Computed values

As measured, Si0.8Ge0.2 (alloy, amorphous) has an optical gap of 1.62 eV (film, hydrogenated (a-Si1-xGex:H), glow discharge). GGA-PBEsol predicts that GeSi4 [R3m, #160] has a calculated bandgap energy of 0.4 eV.
DFT-LDA gives PbMgSeTe [R3m, #160] a lowest zone-center optical phonon frequency (negative if imaginary) of 36.13 cm⁻¹.
DFT-LDA gives the lithium cobalt carbide LiCo3C [Pm-3m, #221] (no spin) a mean density of states in a window of roughly ±0.2 eV centred on EF of 1.532 states/eV per atom.
PET-OMat-S (machine-learned potential) gives gray antimony (Sb) (-3% biaxial strain in the (10-10) plane) an energy difference ΔE with respect to the unstrained lattice of 9.968 meV per atom and an average in-plane normal stress (+ tensile, − compressive) of -1.888 GPa.
r²SCAN predicts that SnGeO4 [I-4, #82] (on the lattice of SnSiO4) has a calculated smallest direct gap of 3.706 eV.
GGA-PBE gives Ga6P5As [P3m1, #156] (+1% biaxial strain in the (0001) plane) a cell volume per atom of 22 Å3/atom.
rigid-ion Morse (force field) predicts that Ni4TiSnO8 [F-43m] (remark: not the ground state; without LO-TO splitting) has a highest Γ-point phonon frequency of 867 cm⁻¹.
PBE+D3 predicts that Mg2GeSiO6 [R3, #146] (R3 order with 12% unlike pairs) (remark: doubtful: it includes the strain energy of another functional's geometry) has an enthalpy of formation of -2.4 eV atom⁻¹.